crystal  system  functional  remark  result
Si-Si bond cleavage in SiH(SiH3)(OH)-SiH3 (a cluster model of silicon) by H3PO4 in aqueous solution  3 further explicit waters, etchant at 1 mol/L, direct path with no adduct  r2SCAN-D4/SMD//B3LYP-D4  this method missed its lab check  Gibbs energy of the reactant complex relative to the separated reactants (25 °C) 22.4 kJ/mol; Gibbs energy of the transition state relative to the separated reactants (Si-O forms, Si-Si breaks and 2 H transfers, 25 °C) 106.4 kJ/mol; Gibbs energy of the product complex relative to the separated reactants (25 °C) -66.0 kJ/mol
Ge-Ge bond breaking by HF in aqueous germanium etching (cluster model GeH2(GeH3)-GeH3)  3 further explicit waters, etchant at 1 mol/L, direct path with no adduct  ωB97M-V/C-PCM//B3LYP-D4  this method missed its lab check  Gibbs energy of the reactant complex relative to the separated reactants (25 °C) 41.5 kJ/mol; Gibbs energy of the transition state relative to the separated reactants (Ge-F forms, Ge-Ge breaks and 4 H transfers, 25 °C) 172.4 kJ/mol; Gibbs energy of the product complex relative to the separated reactants (25 °C) 54.5 kJ/mol
aqueous reaction of water with the GeSn model cluster GeH2(OH)-SnH3 that breaks the Ge–Sn bond  3 further explicit waters, in pure water, direct path with no adduct  ωB97M-V/C-PCM//B3LYP-D4  this method missed its lab check  Gibbs energy of the reactant complex relative to the separated reactants (25 °C) 18.6 kJ/mol; Gibbs energy of the first transition state relative to the separated reactants (Ge-O forms and Ge-Sn breaks, 25 °C) 123.9 kJ/mol; Gibbs energy of the intermediate relative to the separated reactants (with the bond broken and a new group on the center, 25 °C) 123.6 kJ/mol; Gibbs energy of the second transition state relative to the separated reactants (H transfer, 25 °C) 122.3 kJ/mol; Gibbs energy of the product complex relative to the separated reactants (25 °C) 29.3 kJ/mol
the aqueous cleavage of the In-O bond of [In(OH)3-OSi(OH)3]⁻ (a cluster model of a silicate of In) by HF with H3O⁺  3 further explicit waters, etchant at 1 mol/L, its parts already together, a path on which the metal first binds the new group  ωB97M-V/SMD//B3LYP-D4  this method missed its lab check; includes the metal's uptake of water; the metal may hold too few waters; forms with a further bridge, which can be much lower, were left out  Gibbs energy of the reactant complex relative to the separated reactants (25 °C) -86.0 kJ/mol; Gibbs energy of the first transition state relative to the separated reactants (In-F forms, 25 °C) -72.3 kJ/mol; Gibbs energy of the first intermediate relative to the separated reactants (with the bond whole and a new group other than water on the metal, 25 °C) -108.3 kJ/mol; Gibbs energy of the second transition state relative to the separated reactants (2 H transfers, 25 °C) -79.0 kJ/mol; Gibbs energy of the second intermediate relative to the separated reactants (with the bond whole and a new group other than water on the metal, 25 °C) -85.7 kJ/mol; Gibbs energy of the third transition state relative to the separated reactants (In-O breaks, 25 °C) -71.8 kJ/mol
the aqueous cleavage of the Si-N bond of Si(NHSiH3)2(NH2)-NH2 (a cluster model of silicon nitride) by acid hydrolysis with H3O⁺  3 further explicit waters, etchant at 1 mol/L, associative path  ωB97M-V/SMD//B3LYP-D4  this method missed its lab check  Gibbs energy of the reactant complex relative to the separated reactants (25 °C) -16.1 kJ/mol; Gibbs energy of the first intermediate relative to the separated reactants (adduct, 25 °C) -12.1 kJ/mol; Gibbs energy of the second intermediate relative to the separated reactants (adduct, 25 °C) -1.0 kJ/mol; Gibbs energy of the third transition state relative to the separated reactants (2 H transfers, 25 °C) 0.9 kJ/mol; Gibbs energy of the third intermediate relative to the separated reactants (adduct, 25 °C) -55.6 kJ/mol; Gibbs energy of the fourth transition state relative to the separated reactants (Si-N breaks, 25 °C) -43.6 kJ/mol
hydrolytic Si–N scission mediated by aqueous H3PO4 in a Si(NH2)3-N(SiH3)2 cluster representing silicon nitride  3 further explicit waters, etchant at 1 mol/L, associative path  LC-ωPBE-D3(BJ)/SMD//B3LYP-D4  this method missed its lab check  Gibbs energy of the reactant complex relative to the separated reactants (25 °C) -5.0 kJ/mol; Gibbs energy of the first transition state relative to the separated reactants (Si-O forms, 25 °C) 5.8 kJ/mol; Gibbs energy of the first intermediate relative to the separated reactants (adduct, 25 °C) -15.9 kJ/mol; Gibbs energy of the second transition state relative to the separated reactants (2 H transfers, 25 °C) -13.1 kJ/mol; Gibbs energy of the second intermediate relative to the separated reactants (adduct, 25 °C) -70.1 kJ/mol; Gibbs energy of the third intermediate relative to the separated reactants (adduct, 25 °C) -51.8 kJ/mol
the aqueous cleavage of the Hf-O bond of Hf(OH)2F-OHf(OH)3 (a cluster model of HfO2) by acid hydrolysis with H3O⁺  3 further explicit waters, etchant at 1 mol/L, hydrolysis  PBE0-D3(BJ)/SMD//B3LYP-D4  this method missed its lab check; includes the metal's uptake of water; the metal may hold too few waters; forms with a further bridge, which can be much lower, were left out  Gibbs energy of the reactant complex relative to the separated reactants (25 °C) -112.2 kJ/mol; Gibbs energy of the transition state relative to the separated reactants (Hf-O breaks, 25 °C) -55.1 kJ/mol; Gibbs energy of the product complex relative to the separated reactants (25 °C) -76.6 kJ/mol
oxidation of the Ge–H bond in the SiGe cluster model Ge(GeH3)2(SiH3)–H by H2O2 in aqueous solution  3 further explicit waters, etchant at 1 mol/L, one-step oxidation  ωB97M-V/SMD//B3LYP-D4  this method missed its lab check  Gibbs energy of the reactant complex relative to the separated reactants (25 °C) 26.3 kJ/mol; Gibbs energy of the product complex relative to the separated reactants (25 °C) -329.2 kJ/mol
aqueous cleavage of the Ge-O bond of Ge(OH)3-OSiH3 (a cluster model of SiGe's oxide) by acetic acid  3 further explicit waters, etchant at 1 mol/L, associative path  r2SCAN-D4/SMD//B3LYP-D4  this method missed its lab check  Gibbs energy of the reactant complex relative to the separated reactants (25 °C) 14.8 kJ/mol; Gibbs energy of the first intermediate relative to the separated reactants (adduct, 25 °C) 22.8 kJ/mol; Gibbs energy of the second transition state relative to the separated reactants (H transfer, 25 °C) 43.3 kJ/mol; Gibbs energy of the second intermediate relative to the separated reactants (adduct, 25 °C) 41.2 kJ/mol; Gibbs energy of the third transition state relative to the separated reactants (Ge-O breaks, 25 °C) 46.0 kJ/mol; Gibbs energy of the product complex relative to the separated reactants (25 °C) 30.6 kJ/mol
the aqueous cleavage of the Si-N bond of Si(OSiH3)3-NHSiH3 (a cluster model of silicon oxynitride) by OH⁻  3 further explicit waters, etchant at 1 mol/L, associative path  LC-ωPBE-D3(BJ)/SMD//B3LYP-D4  this method missed its lab check  Gibbs energy of the reactant complex relative to the separated reactants (25 °C) 36.6 kJ/mol; Gibbs energy of the first transition state relative to the separated reactants (Si-O forms, 25 °C) 48.9 kJ/mol; Gibbs energy of the first intermediate relative to the separated reactants (adduct, 25 °C) 4.0 kJ/mol; Gibbs energy of the second transition state relative to the separated reactants (H transfer, 25 °C) 41.4 kJ/mol; Gibbs energy of the second intermediate relative to the separated reactants (adduct, 25 °C) 30.2 kJ/mol; Gibbs energy of the product complex relative to the separated reactants (25 °C) -31.8 kJ/mol
Si-Si bond cleavage in Si(OH)3-SiH3 (a cluster model of silicon) by HCl in aqueous solution  3 further explicit waters, etchant at 1 mol/L, its parts already together, direct path with no adduct  PBE0-D3(BJ)/SMD//B3LYP-D4  this method missed its lab check  Gibbs energy of the reactant complex relative to the separated reactants (25 °C) 10.5 kJ/mol; Gibbs energy of the transition state relative to the separated reactants (Si-Cl forms, Si-Si breaks and 2 H transfers, 25 °C) 122.3 kJ/mol; Gibbs energy of the product complex relative to the separated reactants (25 °C) -52.3 kJ/mol
oxidative reaction between the HO2⁻ ion and the Si–H bond of Si(SiH3)3–H (a molecular model of silicon) in aqueous medium  3 further explicit waters, etchant at 1 mol/L, multistep oxidation  ωB97M-V/SMD//B3LYP-D4  this method missed its lab check  Gibbs energy of the reactant complex relative to the separated reactants (25 °C) 20.2 kJ/mol; Gibbs energy of the first transition state relative to the separated reactants (Si-O forms, 25 °C) 32.9 kJ/mol; Gibbs energy of the intermediate relative to the separated reactants (adduct, 25 °C) 23.1 kJ/mol; Gibbs energy of the product complex relative to the separated reactants (25 °C) -405.3 kJ/mol
Ge–O bond-breaking reaction in aqueous HF2⁻ etching of SiGe oxide, modeled by the Ge(OH)3-OSiH3 cluster  3 further explicit waters, etchant at 1 mol/L, associative path  ωB97M-V/SMD//B3LYP-D4  this method missed its lab check  Gibbs energy of the reactant complex relative to the separated reactants (25 °C) 11.7 kJ/mol; Gibbs energy of the first transition state relative to the separated reactants (Ge-F forms, 25 °C) 24.6 kJ/mol; Gibbs energy of the intermediate relative to the separated reactants (adduct, 25 °C) 4.1 kJ/mol; Gibbs energy of the second transition state relative to the separated reactants (Ge-O breaks and H transfer, 25 °C) 33.1 kJ/mol; Gibbs energy of the product complex relative to the separated reactants (25 °C) -10.6 kJ/mol
Ge–Si bond cleavage in Ge(SiH3)2(OH)-SiH3 (a cluster model of SiGe) by F⁻ in aqueous solution  3 further explicit waters, etchant at 1 mol/L, associative path  PBE0-D3(BJ)/SMD//B3LYP-D4  this method missed its lab check  Gibbs energy of the reactant complex relative to the separated reactants (25 °C) 20.4 kJ/mol; Gibbs energy of the first intermediate relative to the separated reactants (adduct, 25 °C) 43.6 kJ/mol; Gibbs energy of the second transition state relative to the separated reactants (Ge-Si breaks, 25 °C) 145.3 kJ/mol; Gibbs energy of the second intermediate relative to the separated reactants (with the bond broken and a new group on the center, 25 °C) 133.7 kJ/mol; Gibbs energy of the third transition state relative to the separated reactants (H transfer, 25 °C) 140.5 kJ/mol; Gibbs energy of the product complex relative to the separated reactants (25 °C) 53.5 kJ/mol
cleavage of the Si–N bond of the silicon nitride cluster model Si(NH2)2F-NHSiH3 by H3PO4 in aqueous solution  2 further explicit waters, etchant at 1 mol/L, associative path  ωB97M-V/C-PCM//B3LYP-D4  this method missed its lab check  Gibbs energy of the reactant complex relative to the separated reactants (25 °C) 8.4 kJ/mol; Gibbs energy of the first transition state relative to the separated reactants (Si-O forms, 25 °C) 9.9 kJ/mol; Gibbs energy of the first intermediate relative to the separated reactants (adduct, 25 °C) -41.0 kJ/mol; Gibbs energy of the second transition state relative to the separated reactants (2 H transfers, 25 °C) -17.4 kJ/mol; Gibbs energy of the second intermediate relative to the separated reactants (adduct, 25 °C) -52.6 kJ/mol; Gibbs energy of the third transition state relative to the separated reactants (Si-O forms, 25 °C) -38.5 kJ/mol
H3PO4-aided reaction of liquid water with Si(SiH3)3-Br (a cluster model of silicon after a halogen etch) that breaks the Si-Br bond  3 further explicit waters, etchant at 1 mol/L, associative path  LC-ωPBE-D3(BJ)/SMD//B3LYP-D4  this method missed its lab check  Gibbs energy of the reactant complex relative to the separated reactants (25 °C) 19.2 kJ/mol; Gibbs energy of the intermediate relative to the separated reactants (adduct, 25 °C) 25.5 kJ/mol; Gibbs energy of the second transition state relative to the separated reactants (Si-Br breaks and 2 H transfers, 25 °C) 25.2 kJ/mol; Gibbs energy of the product complex relative to the separated reactants (25 °C) 14.1 kJ/mol
cleavage of the Si–O bond by aqueous HF2⁻ in the Si(OH)2F-OSi(OH)3 cluster model of SiO2  3 further explicit waters, etchant at 1 mol/L, associative path  r2SCAN-D4/SMD//B3LYP-D4  this method missed its lab check  Gibbs energy of the reactant complex relative to the separated reactants (25 °C) -23.5 kJ/mol; Gibbs energy of the first transition state relative to the separated reactants (Si-F forms and H transfer, 25 °C) 4.3 kJ/mol; Gibbs energy of the first intermediate relative to the separated reactants (adduct, 25 °C) -11.8 kJ/mol; Gibbs energy of the second intermediate relative to the separated reactants (adduct, 25 °C) 10.4 kJ/mol; Gibbs energy of the third transition state relative to the separated reactants (Si-O breaks, 25 °C) 23.0 kJ/mol; Gibbs energy of the product complex relative to the separated reactants (25 °C) -22.7 kJ/mol
aqueous reaction of water with the GaP model cluster Ga(OH)2(H2O)-PH2 that breaks the Ga–P bond  4 further explicit waters, in pure water, hydrolysis  ωB97M-V/C-PCM//B3LYP-D4  this method missed its lab check; includes the metal's uptake of water; the metal may hold too few waters  Gibbs energy of the reactant complex relative to the separated reactants (25 °C) -18.5 kJ/mol; Gibbs energy of the first transition state relative to the separated reactants (2 H transfers, 25 °C) 59.3 kJ/mol; Gibbs energy of the intermediate relative to the separated reactants (with the bond whole and no new group other than water on the metal, 25 °C) 0.2 kJ/mol; Gibbs energy of the product complex relative to the separated reactants (25 °C) -15.6 kJ/mol
reaction Si(OH)3-OSn(OH)3 + OH⁻ (aqueous Si–O cleavage, Sn silicate cluster model)  3 further explicit waters, etchant at 1 mol/L, associative path  ωB97M-V/SMD//B3LYP-D4  this method missed its lab check; includes the metal's uptake of water; the metal may hold too few waters; forms with a further bridge, which can be much lower, were left out  Gibbs energy of the reactant complex relative to the separated reactants (25 °C) -83.8 kJ/mol; Gibbs energy of the first transition state relative to the separated reactants (Si-O forms and 2 H transfers, 25 °C) 15.0 kJ/mol; Gibbs energy of the intermediate relative to the separated reactants (adduct, 25 °C) -39.2 kJ/mol; Gibbs energy of the second transition state relative to the separated reactants (Si-O breaks, 25 °C) -34.0 kJ/mol; Gibbs energy of the product complex relative to the separated reactants (25 °C) -79.2 kJ/mol
aqueous cleavage of the Si-N bond of Si(NH2)2F-NHSiH3 (a cluster model of silicon nitride) by acetic acid  3 further explicit waters, etchant at 1 mol/L, associative path  LC-ωPBE-D3(BJ)/SMD//B3LYP-D4  this method missed its lab check  Gibbs energy of the reactant complex relative to the separated reactants (25 °C) 22.6 kJ/mol; Gibbs energy of the first transition state relative to the separated reactants (Si-O forms, 25 °C) 29.7 kJ/mol; Gibbs energy of the first intermediate relative to the separated reactants (adduct, 25 °C) -0.2 kJ/mol; Gibbs energy of the second intermediate relative to the separated reactants (adduct, 25 °C) -24.2 kJ/mol; Gibbs energy of the third transition state relative to the separated reactants (2 H transfers, 25 °C) -14.2 kJ/mol; Gibbs energy of the third intermediate relative to the separated reactants (adduct, 25 °C) -36.5 kJ/mol
Si-Si bond cleavage in SiH2(OH)-Si(SiH3)3 (a cluster model of silicon) by HF in aqueous solution  3 further explicit waters, etchant at 1 mol/L, associative path  PBE0-D3(BJ)/SMD//B3LYP-D4  this method missed its lab check  Gibbs energy of the reactant complex relative to the separated reactants (25 °C) 12.0 kJ/mol; Gibbs energy of the first transition state relative to the separated reactants (Si-F forms and 2 H transfers, 25 °C) 53.3 kJ/mol; Gibbs energy of the first intermediate relative to the separated reactants (adduct, 25 °C) 47.5 kJ/mol; Gibbs energy of the second intermediate relative to the separated reactants (with the bond broken and a new group on the center, 25 °C) 43.0 kJ/mol; Gibbs energy of the product complex relative to the separated reactants (25 °C) -63.9 kJ/mol
aqueous-phase reaction of H2O with Si(SiH3)F2-SiH3 (Si cluster model) that breaks the Si-Si bond  3 further explicit waters, in pure water, associative path  ωB97M-V/SMD//B3LYP-D4  this method missed its lab check  Gibbs energy of the reactant complex relative to the separated reactants (25 °C) 17.6 kJ/mol; Gibbs energy of the first transition state relative to the separated reactants (Si-O forms and 2 H transfers, 25 °C) 49.9 kJ/mol; Gibbs energy of the first intermediate relative to the separated reactants (adduct, 25 °C) 28.6 kJ/mol; Gibbs energy of the second transition state relative to the separated reactants (Si-Si breaks, 25 °C) 79.3 kJ/mol; Gibbs energy of the second intermediate relative to the separated reactants (with the bond broken and a new group on the center, 25 °C) 67.8 kJ/mol; Gibbs energy of the product complex relative to the separated reactants (25 °C) -103.8 kJ/mol
Si–N bond cleavage in Si(OH)3-N(CH3)2 (a cluster model of SiCN) by F⁻ in aqueous solution  3 further explicit waters, etchant at 1 mol/L, associative path  ωB97M-V/C-PCM//B3LYP-D4  this method missed its lab check  Gibbs energy of the reactant complex relative to the separated reactants (25 °C) 20.0 kJ/mol; Gibbs energy of the first transition state relative to the separated reactants (Si-F forms, 25 °C) 51.8 kJ/mol; Gibbs energy of the intermediate relative to the separated reactants (adduct, 25 °C) 4.2 kJ/mol; Gibbs energy of the second transition state relative to the separated reactants (Si-N breaks, 25 °C) 7.5 kJ/mol; Gibbs energy of the product complex relative to the separated reactants (25 °C) -8.5 kJ/mol
aqueous cleavage of the Si-N bond of SiCl(OH)2-NHSiH3 (a cluster model of nitride with leftover Cl) by OH⁻  3 further explicit waters, etchant at 1 mol/L, associative path  PBE0-D3(BJ)/SMD//B3LYP-D4  this method missed its lab check  Gibbs energy of the reactant complex relative to the separated reactants (25 °C) -23.7 kJ/mol; Gibbs energy of the first transition state relative to the separated reactants (Si-O forms and H transfer, 25 °C) 40.1 kJ/mol; Gibbs energy of the intermediate relative to the separated reactants (adduct, 25 °C) -19.6 kJ/mol; Gibbs energy of the second transition state relative to the separated reactants (Si-N breaks and 2 H transfers, 25 °C) 43.2 kJ/mol; Gibbs energy of the product complex relative to the separated reactants (25 °C) -51.5 kJ/mol
cleavage of the Si–O bond in Si(CH3)2(OH)-OSiH3, a molecular model of low-k organosilicate glass, by the F⁻ ion in water  3 further explicit waters, etchant at 1 mol/L, associative path  LC-ωPBE-D3(BJ)/SMD//B3LYP-D4  this method missed its lab check  Gibbs energy of the reactant complex relative to the separated reactants (25 °C) 30.7 kJ/mol; Gibbs energy of the first transition state relative to the separated reactants (Si-F forms, 25 °C) 76.6 kJ/mol; Gibbs energy of the intermediate relative to the separated reactants (adduct, 25 °C) 73.9 kJ/mol; Gibbs energy of the second transition state relative to the separated reactants (Si-O breaks, 25 °C) 88.5 kJ/mol; Gibbs energy of the product complex relative to the separated reactants (25 °C) 46.2 kJ/mol
the aqueous cleavage of the Sn-O bond of Sn(OH)3-OSn(OH)3 (a cluster model of SnO2) by OH⁻  1 further explicit water, etchant at 1 mol/L, hydrolysis  PBE0-D3(BJ)/SMD//B3LYP-D4  this method missed its lab check; includes the metal's uptake of water; the metal may hold too few waters; with so few waters the separated reactants lie too high, so the etchant seems too reactive; forms with a further bridge, which can be much lower, were left out  Gibbs energy of the reactant complex relative to the separated reactants (25 °C) -123.7 kJ/mol; Gibbs energy of the transition state relative to the separated reactants (Sn-O breaks, 25 °C) -84.7 kJ/mol; Gibbs energy of the product complex relative to the separated reactants (25 °C) -90.6 kJ/mol
the aqueous cleavage of the Si-O bond of Si(OH)2F-OSiH3 (a cluster model of SiO2) by HF with H3O⁺  3 further explicit waters, etchant at 1 mol/L, its parts already together, associative path  ωB97M-V/C-PCM//B3LYP-D4  this method missed its lab check  Gibbs energy of the reactant complex relative to the separated reactants (25 °C) 26.7 kJ/mol; Gibbs energy of the first transition state relative to the separated reactants (Si-F forms and H transfer, 25 °C) 68.8 kJ/mol; Gibbs energy of the first intermediate relative to the separated reactants (adduct, 25 °C) 48.2 kJ/mol; Gibbs energy of the second intermediate relative to the separated reactants (adduct, 25 °C) 31.6 kJ/mol; Gibbs energy of the third transition state relative to the separated reactants (Si-O breaks, 25 °C) 42.1 kJ/mol; Gibbs energy of the product complex relative to the separated reactants (25 °C) 26.0 kJ/mol
cleavage of the Si–N bond of the silicon nitride cluster model Si(NH2)2(OH)-NHSiH3 by HCl in aqueous solution  3 further explicit waters, etchant at 1 mol/L, its parts already together, associative path  PBE0-D3(BJ)/SMD//B3LYP-D4  this method missed its lab check  Gibbs energy of the reactant complex relative to the separated reactants (25 °C) -37.3 kJ/mol; Gibbs energy of the first transition state relative to the separated reactants (Si-O forms and 3 H transfers, 25 °C) 18.5 kJ/mol; Gibbs energy of the first intermediate relative to the separated reactants (adduct, 25 °C) -82.5 kJ/mol; Gibbs energy of the second transition state relative to the separated reactants (3 H transfers, 25 °C) -2.0 kJ/mol; Gibbs energy of the second intermediate relative to the separated reactants (adduct, 25 °C) -50.1 kJ/mol; Gibbs energy of the third transition state relative to the separated reactants (Si-Cl forms, 25 °C) 24.9 kJ/mol
NH3-aided reaction of liquid water with Si(SiH3)3-Cl (a cluster model of silicon after a halogen etch) that breaks the Si-Cl bond  3 further explicit waters, etchant at 1 mol/L, associative path  ωB97M-V/SMD//B3LYP-D4  this method missed its lab check  Gibbs energy of the reactant complex relative to the separated reactants (25 °C) 23.1 kJ/mol; Gibbs energy of the intermediate relative to the separated reactants (adduct, 25 °C) 19.9 kJ/mol; Gibbs energy of the product complex relative to the separated reactants (25 °C) -39.7 kJ/mol
aqueous scission of the silicon–nitrogen bond in Si(CH3)(OH)2-NHSiH3 (a molecular model for SiCN) by HF in the presence of H3O⁺  3 further explicit waters, etchant at 1 mol/L, its parts already together, associative path  ωB97M-V/C-PCM//B3LYP-D4  this method missed its lab check  Gibbs energy of the reactant complex relative to the separated reactants (25 °C) 4.9 kJ/mol; Gibbs energy of the first transition state relative to the separated reactants (Si-F forms and 2 H transfers, 25 °C) 15.7 kJ/mol; Gibbs energy of the first intermediate relative to the separated reactants (adduct, 25 °C) -9.3 kJ/mol; Gibbs energy of the second intermediate relative to the separated reactants (adduct, 25 °C) -12.8 kJ/mol; Gibbs energy of the product complex relative to the separated reactants (25 °C) -83.1 kJ/mol
breaking of the germanium–oxygen bond of Ge(OH)3-OSi(OH)3, a cluster mimicking the oxide formed from SiGe, by the F⁻ ion in water  3 further explicit waters, etchant at 1 mol/L, associative path  LC-ωPBE-D3(BJ)/SMD//B3LYP-D4  this method missed its lab check  Gibbs energy of the reactant complex relative to the separated reactants (25 °C) -0.7 kJ/mol; Gibbs energy of the first transition state relative to the separated reactants (Ge-F forms, 25 °C) 11.2 kJ/mol; Gibbs energy of the intermediate relative to the separated reactants (adduct, 25 °C) -2.6 kJ/mol; Gibbs energy of the second transition state relative to the separated reactants (Ge-O breaks, 25 °C) 59.4 kJ/mol; Gibbs energy of the product complex relative to the separated reactants (25 °C) 6.3 kJ/mol
the aqueous cleavage of the Si-Si bond of SiH2(OH)-SiH2OH (a cluster model of silicon) by water  3 further explicit waters, in pure water, associative path  LC-ωPBE-D3(BJ)/SMD//B3LYP-D4  this method missed its lab check  Gibbs energy of the reactant complex relative to the separated reactants (25 °C) 8.2 kJ/mol; Gibbs energy of the first intermediate relative to the separated reactants (adduct, 25 °C) 91.7 kJ/mol; Gibbs energy of the second transition state relative to the separated reactants (Si-Si breaks, 25 °C) 122.5 kJ/mol; Gibbs energy of the second intermediate relative to the separated reactants (with the bond broken and a new group on the center, 25 °C) 89.8 kJ/mol; Gibbs energy of the third transition state relative to the separated reactants (3 H transfers, 25 °C) 86.3 kJ/mol; Gibbs energy of the product complex relative to the separated reactants (25 °C) -91.7 kJ/mol